Simulation summary

| crystal | symmetry | case | method | result |
|---|---|---|---|---|
| θ-Al2O3 | C2/m | +1.12% shear strain between [100] and [010] | DFT-HSE06 | mean distance to the nearest neighbour 1.785 Å; shortest distance from Al to its first shell of neighbours 1.753 Å; longest distance from Al to its first shell of neighbours 2.003 Å |
| rhombohedral Sc₄PtNi₂Ga | R3̄m | - | r2SCAN+rVV10 | volume 16.8 Å³ per atom |